Simulation summary

Within r²SCAN+SOC, the Ir₈W(001) surface [I4/mmm] (5.8 Å film) is found to have a density of electronic states g(E) within roughly 0.2 eV on either side of the Fermi level of 1.115 states/eV per atom.

Within optB88-vdW, the ZnHfMg(100) surface [P4/nmm] (8.0 Å film) is found to have a density of electronic states g(E) within roughly 0.2 eV on either side of the Fermi level of 0.671 states/eV per atom.

The (100) surface plane of trinickel aluminide (Ni₃Al) [Pmmn] (6.1 Å film) was studied in WC, where its density of electronic states g(E) within roughly 0.2 eV on either side of the Fermi level equals 1.502 states/eV per atom.

the Cu₂Pt₃W(110) surface [P4/mmm] (7.8 Å film) was studied in HSE, where its density of electronic states g(E) within roughly 0.2 eV on either side of the Fermi level equals 0.335 states/eV per atom.

Within HSEsol, the ZnIr₅W₄(101) surface [P4/mmm] (11.0 Å film) is found to have a density of electronic states g(E) within roughly 0.2 eV on either side of the Fermi level of 0.518 states/eV per atom.

Ag₅Au [P4/mmm] was studied in HSE, where its density of electronic states g(E) within roughly 0.2 eV on either side of the Fermi level equals 0.244 states/eV per atom.

the AlCu₂(001) surface [I4₁/amd] (5.6 Å film) was studied in HSE, where its density of electronic states g(E) within roughly 0.2 eV on either side of the Fermi level equals 0.332 states/eV per atom.

the NiPdY₄(001) surface [C2/c] (7.7 Å film) was studied in r²SCAN+rVV10, where its density of electronic states g(E) within roughly 0.2 eV on either side of the Fermi level equals 1.137 states/eV per atom.

Within r²SCAN, the GaIn₂Mg₃Ca₃(10-10) surface [P-62m] (6.9 Å film) (remark: doubtful) is found to have a density of electronic states g(E) within roughly 0.2 eV on either side of the Fermi level of 0.802 states/eV per atom.

L12 CuAu₃ was studied in mTASK (remark: doubtful), where its density of electronic states g(E) within roughly 0.2 eV on either side of the Fermi level equals 0.232 states/eV per atom.

Within r²SCAN, the (001) surface of RhBi2 [P21/c] (9.3 Å film) is found to have a density of electronic states g(E) within roughly 0.2 eV on either side of the Fermi level of 0.607 states/eV per atom.

Within GGA-PBEsol, the (110) surface of PtAg2Cu3 [Pmmm] (8.8 Å film) is found to have a density of electronic states g(E) within roughly 0.2 eV on either side of the Fermi level of 0.385 states/eV per atom.

L12 Rh₃Ti was studied in optB88-vdW, where its density of electronic states g(E) within roughly 0.2 eV on either side of the Fermi level equals 0.919 states/eV per atom and its average Fermi velocity equals 4.086 10⁵ m/s.

the Pt₂ScSi₂(100) surface [P4/nmm] (9.7 Å film) was studied in r²SCAN+SOC, where its density of electronic states g(E) within roughly 0.2 eV on either side of the Fermi level equals 0.545 states/eV per atom.

the In₂Ag₂Au₃(100) surface [C2/m] (11.8 Å film) was studied in BEEF-vdW, where its density of electronic states g(E) within roughly 0.2 eV on either side of the Fermi level equals 0.279 states/eV per atom.

YCo2In [Pmma] was studied in GGA-PBEsol, where its density of electronic states g(E) within roughly 0.2 eV on either side of the Fermi level equals 1.323 states/eV per atom, its spin polarization ratio near the Fermi energy equals -54.41 % and its max. atomic spin moment ms equals 1.358 Bohr magnetons.

Within HISS, the Ni₃Ge(100) surface [I4/mmm] (5.4 Å film) is found to have a density of electronic states g(E) within roughly 0.2 eV on either side of the Fermi level of 0.329 states/eV per atom.

Within vdW-DF-C09, the PdMnS₂(10-10) surface [R-3m] (3.6 Å film) is found to have a density of electronic states g(E) within roughly 0.2 eV on either side of the Fermi level of 0.627 states/eV per atom, a spin polarization ratio near the Fermi energy of 30.70 % and a max. atomic spin moment ms of 2.345 Bohr magnetons.

A film, in (110) orientation, of AlCa₂Sr (about 8 Å thick (on the ordered crystal's own axes), with La for the outermost Ca) was studied in r²SCAN, where its density of electronic states g(E) within roughly 0.2 eV on either side of the Fermi level equals 1.111 states/eV per atom.

Within r²SCAN+SOC, the TiPo(10-10) surface [P6₃/mmc] (9.7 Å film) is found to have a density of electronic states g(E) within roughly 0.2 eV on either side of the Fermi level of 0.993 states/eV per atom.

Within GGA-PBEsol, a film, in (110) orientation, of AlZn₂La₃ (about 13 Å thick) is found to have a density of electronic states g(E) within roughly 0.2 eV on either side of the Fermi level of 0.880 states/eV per atom.

A (110) film of MgSc3In2 (about 8 Å thick) was studied in GGA-PBEsol, where its density of electronic states g(E) within roughly 0.2 eV on either side of the Fermi level equals 1.337 states/eV per atom.

Within GGA-PBEsol, a film, in (101) orientation, of Th₂Ge (about 12 Å thick) is found to have a density of electronic states g(E) within roughly 0.2 eV on either side of the Fermi level of 1.038 states/eV per atom.

Within HSE, a film, in (110) orientation, of InPtMg (about 11 Å thick) is found to have a density of electronic states g(E) within roughly 0.2 eV on either side of the Fermi level of 0.423 states/eV per atom.